DFT results

Zr$_2$Ti$_2$Mo$_3$N$_7$ (R3m); PET-OMat-S (machine-learned potential); G$_{VRH}$ 104.2 GPa; VRH Young's modulus 276.9 GPa; elastic stiffness constant C$_{11}$ 381.2 GPa; elastic stiffness constant C$_{12}$ 189.2 GPa; elastic stiffness constant C$_{13}$ 225.8 GPa; elastic stiffness constant C$_{33}$ 375.1 GPa
CaZn (Pm$\bar{3}$m); PET-OMAD-S (machine-learned potential); G$_{VRH}$ 24.93 GPa; VRH Young's modulus 61.17 GPa; elastic stiffness constant C$_{11}$ 60.60 GPa; elastic stiffness constant C$_{12}$ 25.66 GPa; elastic stiffness constant C$_{44}$ 31.64 GPa; ν (Hill average) 0.227
Sc$_2$S$_2$Se (Immm); PET-MAD-S 1.6 (machine-learned potential); G$_{VRH}$ 38.45 GPa; VRH Young's modulus 93.94 GPa; ν (Hill average) 0.222; longitudinal wave velocity of the polycrystalline aggregate 5.638 km/s; polycrystalline shear wave velocity 3.372 km/s; Debye temperature derived from elastic moduli 391.3 K
LiCuHgSiS4 (I-4); PET-OMat-S+D3(BJ) (machine-learned potential); G$_{VRH}$ 23.62 GPa; VRH Young's modulus 62.89 GPa; elastic stiffness constant C$_{11}$ 86.34 GPa; elastic stiffness constant C$_{12}$ 55.81 GPa; elastic stiffness constant C$_{13}$ 51.29 GPa; elastic stiffness constant C$_{33}$ 73.58 GPa
Sc$_5$S$_6$ (C2/m); PET-OMat-S (machine-learned potential); G$_{VRH}$ 52.65 GPa; VRH Young's modulus 129.7 GPa; ν (Hill average) 0.232; longitudinal wave velocity of the polycrystalline aggregate 6.762 km/s; polycrystalline shear wave velocity 3.997 km/s; Debye temperature derived from elastic moduli 493.1 K
Fe$_3$Pt$_4$Ga (Pmmm); PBEsol; G$_{VRH}$ 89.49 GPa; VRH Young's modulus 236.8 GPa; ν (Hill average) 0.323; longitudinal wave velocity of the polycrystalline aggregate 4.715 km/s; polycrystalline shear wave velocity 2.409 km/s; Debye temperature derived from elastic moduli 335.9 K
Sc6ZnAl5 (Cmmm); PET-OMat-S (machine-learned potential); G$_{VRH}$ 36.95 GPa; VRH Young's modulus 95.37 GPa; ν (Hill average) 0.291; longitudinal wave velocity of the polycrystalline aggregate 6.089 km/s; polycrystalline shear wave velocity 3.308 km/s; Debye temperature derived from elastic moduli 409.9 K
BiAsTe (Pnma); r²SCAN; G$_{VRH}$ 18.26 GPa; VRH Young's modulus 42.39 GPa; ν (Hill average) 0.161; longitudinal wave velocity of the polycrystalline aggregate 2.505 km/s; polycrystalline shear wave velocity 1.593 km/s
CuGa$_2$Te$_4$ (Ama2); MACE-MPA-0 (machine-learned potential); G$_{VRH}$ 14.77 GPa; VRH Young's modulus 37.99 GPa; maximum zone-centre phonon frequency ω$_{max}$ of the modelled cell 197.1 cm-1; energy per atom referenced to the I$\bar{4}$2m atomic arrangement -2.067 meV/atom; ν (Hill average) 0.286; longitudinal wave velocity of the polycrystalline aggregate 2.974 km/s
Y3Ni4Sn4 (Immm); MACE-MPA-0 (machine-learned potential); G$_{VRH}$ 39.50 GPa; VRH Young's modulus 104.3 GPa; ν (Hill average) 0.320; longitudinal wave velocity of the polycrystalline aggregate 4.512 km/s; polycrystalline shear wave velocity 2.321 km/s; Debye temperature derived from elastic moduli 284.6 K
KMgAsO$_4$ (I$\bar{4}$); PBEsol; G$_{VRH}$ 13.78 GPa; VRH Young's modulus 37.29 GPa; elastic stiffness constant C$_{11}$ 76.16 GPa; elastic stiffness constant C$_{12}$ 27.42 GPa; elastic stiffness constant C$_{13}$ 32.55 GPa
FeCu2Ga (P4/mmm); PET-OMat-S (machine-learned potential); G$_{VRH}$ 58.98 GPa; VRH Young's modulus 155.1 GPa; elastic stiffness constant C$_{11}$ 185.9 GPa; elastic stiffness constant C$_{12}$ 125.1 GPa; elastic stiffness constant C$_{13}$ 112.1 GPa; elastic stiffness constant C$_{33}$ 187.5 GPa
CoCu3Pt4 (P4/mmm); MACE-MPA-0 (machine-learned potential); G$_{VRH}$ 75.61 GPa; VRH Young's modulus 200.4 GPa; elastic stiffness constant C$_{11}$ 328.7 GPa; elastic stiffness constant C$_{12}$ 92.41 GPa; elastic stiffness constant C$_{13}$ 161.1 GPa; elastic stiffness constant C$_{33}$ 235.2 GPa
MgSnN2 (R-3m); SevenNet-0 (machine-learned potential); G$_{VRH}$ 45.10 GPa; VRH Young's modulus 125.3 GPa; elastic stiffness constant C$_{11}$ 317.0 GPa; elastic stiffness constant C$_{12}$ 146.2 GPa; elastic stiffness constant C$_{13}$ 111.4 GPa; elastic stiffness constant C$_{33}$ 331.4 GPa
SrPb2N2 (P-3m1); r²SCAN; G$_{VRH}$ 23.67 GPa; VRH Young's modulus 58.75 GPa; elastic stiffness constant C$_{11}$ 130.6 GPa; elastic stiffness constant C$_{12}$ 42.12 GPa; elastic stiffness constant C$_{13}$ 13.05 GPa
MnCoGa (I4mm); PET-OMat-S (machine-learned potential); G$_{VRH}$ 52.04 GPa; VRH Young's modulus 138.0 GPa; elastic stiffness constant C$_{11}$ 156.7 GPa; elastic stiffness constant C$_{12}$ 123.1 GPa; elastic stiffness constant C$_{13}$ 111.1 GPa; elastic stiffness constant C$_{33}$ 187.6 GPa
ZrOS (zirconium oxide sulfide) (P4/nmm), in the unit cell of UOS; PBEsol; G$_{VRH}$ 48.68 GPa; VRH Young's modulus 122.6 GPa; elastic stiffness constant C$_{11}$ 170.9 GPa; elastic stiffness constant C$_{12}$ 68.12 GPa; elastic stiffness constant C$_{13}$ 54.82 GPa
Ti$_3$VPt$_2$Si$_3$ (P3m1); MACE-MPA-0 (machine-learned potential); G$_{VRH}$ 20.87 GPa; VRH Young's modulus 59.16 GPa; elastic stiffness constant C$_{11}$ 159.4 GPa; elastic stiffness constant C$_{12}$ 102.8 GPa; elastic stiffness constant C$_{13}$ 100.6 GPa; elastic stiffness constant C$_{33}$ 148.2 GPa
Ti$_4$AuAsO$_2$ (P$\bar{6}$m2); MACE-MPA-0 (machine-learned potential) (remark: doubtful: it relaxed to a cell whose proportions differ from the given one's by over 8%); G$_{VRH}$ 43.15 GPa; VRH Young's modulus 118.6 GPa; elastic stiffness constant C$_{11}$ 192.4 GPa; elastic stiffness constant C$_{12}$ 121.3 GPa; elastic stiffness constant C$_{13}$ 147.7 GPa; elastic stiffness constant C$_{33}$ 214.9 GPa
TaRh$_4$Al$_5$ (P4/mmm); PET-OMAD-S (machine-learned potential); G$_{VRH}$ 95.82 GPa; VRH Young's modulus 244.9 GPa; elastic stiffness constant C$_{11}$ 309.4 GPa; elastic stiffness constant C$_{12}$ 114.5 GPa; elastic stiffness constant C$_{13}$ 138.0 GPa; elastic stiffness constant C$_{33}$ 256.2 GPa
Ag$_3$Cu$_3$Ga$_2$ (Pmmm); PET-OMat-S (machine-learned potential); G$_{VRH}$ 22.50 GPa; VRH Young's modulus 62.75 GPa; ν (Hill average) 0.395; longitudinal wave velocity of the polycrystalline aggregate 3.791 km/s; polycrystalline shear wave velocity 1.582 km/s; Debye temperature derived from elastic moduli 215.6 K
CrP$_2$ (chromium diphosphide) (P6$_3$/mmc); PBEsol; G$_{VRH}$ 74.68 GPa; VRH Young's modulus 192.5 GPa; elastic stiffness constant C$_{11}$ 185.6 GPa; elastic stiffness constant C$_{12}$ 106.1 GPa; elastic stiffness constant C$_{13}$ 98.76 GPa
K$_6$H$_2$ClF$_3$ (Cm); PBEsol; G$_{VRH}$ 12.83 GPa; VRH Young's modulus 32.09 GPa; ν (Hill average) 0.251; longitudinal wave velocity of the polycrystalline aggregate 4.277 km/s; polycrystalline shear wave velocity 2.466 km/s
La$_5$Ga$_2$Sn (I4/mcm); PET-OMat-S (machine-learned potential); G$_{VRH}$ 14.92 GPa; VRH Young's modulus 39.74 GPa; elastic stiffness constant C$_{11}$ 68.08 GPa; elastic stiffness constant C$_{12}$ 25.86 GPa; elastic stiffness constant C$_{13}$ 34.26 GPa; elastic stiffness constant C$_{33}$ 39.84 GPa
ScTiRuIn (P4mm); PET-MAD-S 1.6 (machine-learned potential); G$_{VRH}$ 48.40 GPa; VRH Young's modulus 122.8 GPa; elastic stiffness constant C$_{11}$ 205.0 GPa; elastic stiffness constant C$_{12}$ 27.91 GPa; elastic stiffness constant C$_{13}$ 68.26 GPa; elastic stiffness constant C$_{33}$ 93.40 GPa
V2Ga (Cmcm); PET-MAD-S 1.6 (machine-learned potential); G$_{VRH}$ 82.21 GPa; VRH Young's modulus 209.9 GPa; ν (Hill average) 0.277; longitudinal wave velocity of the polycrystalline aggregate 6.174 km/s; polycrystalline shear wave velocity 3.429 km/s; Debye temperature derived from elastic moduli 476.5 K
Pt₆IrFe (I4/mmm); PET-OMat-S (machine-learned potential); G$_{VRH}$ 81.64 GPa; VRH Young's modulus 211.0 GPa; elastic stiffness constant C$_{11}$ 255.4 GPa; elastic stiffness constant C$_{12}$ 142.1 GPa; elastic stiffness constant C$_{13}$ 120.7 GPa; elastic stiffness constant C$_{33}$ 246.5 GPa
Co$_2$Pd$_2$GaSb (P$\bar{6}$m2); MACE-MPA-0 (machine-learned potential); G$_{VRH}$ 41.14 GPa; VRH Young's modulus 113.2 GPa; elastic stiffness constant C$_{11}$ 233.1 GPa; elastic stiffness constant C$_{12}$ 141.3 GPa; elastic stiffness constant C$_{13}$ 102.3 GPa; elastic stiffness constant C$_{33}$ 220.5 GPa
Co$_2$Ni$_3$ (I4/mmm); PET-OMat-S (machine-learned potential); G$_{VRH}$ 97.03 GPa; VRH Young's modulus 249.4 GPa; elastic stiffness constant C$_{11}$ 366.0 GPa; elastic stiffness constant C$_{12}$ 73.10 GPa; elastic stiffness constant C$_{13}$ 147.8 GPa; elastic stiffness constant C$_{33}$ 274.5 GPa [lab value: Co0.4Ni0.6 (alloy, Fm-3m): Young's modulus 199.07 GPa (film, electrodeposited)]
CdSnZn$_2$Te$_4$ (Aem2); SevenNet-l3i5 (machine-learned potential); G$_{VRH}$ 5.82 GPa; VRH Young's modulus 16.34 GPa; maximum zone-centre phonon frequency ω$_{max}$ of the modelled cell 178.1 cm-1; energy per atom referenced to the I$\bar{4}$ atomic arrangement 1.852 meV/atom; ν (Hill average) 0.404; longitudinal wave velocity of the polycrystalline aggregate 2.634 km/s
CsPtO$_6$I (P312); r²SCAN; G$_{VRH}$ 24.34 GPa; VRH Young's modulus 64.14 GPa; elastic stiffness constant C$_{11}$ 154.0 GPa; elastic stiffness constant C$_{12}$ 80.58 GPa; elastic stiffness constant C$_{13}$ 20.45 GPa
GaP (gallium monophosphide) (Pa$\bar{3}$), in the unit cell of GaAs; PET-OMAD-S (machine-learned potential); G$_{VRH}$ 46.76 GPa; VRH Young's modulus 101.5 GPa; elastic stiffness constant C$_{11}$ 97.83 GPa; elastic stiffness constant C$_{12}$ 12.35 GPa; elastic stiffness constant C$_{44}$ 49.64 GPa; ν (Hill average) 0.086 [lab value: unstrained GaP (F-43m): shear modulus 56.5 GPa, Young's modulus 142 GPa; unstrained GaP (zincblende, F-43m): Poisson's ratio 0.307]